| compound | system | theory | remark | result |
|---|---|---|---|---|
| first transition state in the aqueous cleavage of the Si-N bond of Si(NH2)2-NH in the ring Si(NH2)2NH(SiH2NH) (a cluster model of silicon nitride) by HF with H3O⁺ | 3 further explicit waters, etchant at 1 mol/L, its parts already together, associative path; at this point: Si-F forms and H transfer | ωB97M-V/SMD//B3LYP-D4 | - | Si-N WBO (bond to leaving group) 0.75; intrinsic atomic orbital partial charge on the central silicon atom 1.75 e; IAO charge q(N) of the leaving atom -1.17 e; WBI(Si–F, forming) 0.13 |
| 3C-carborundum | W dopant on a Si site (W_Si), charge +2 | HSE06 (partly with r2SCAN force constants) + T-matrix | not checked against measurements; the defect's scattering is probably a little low; a weak resonance can come from the cell's size; from a small supercell, whose images affect the defect strongly | frequency of resonant phonon scattering 4.1 THz |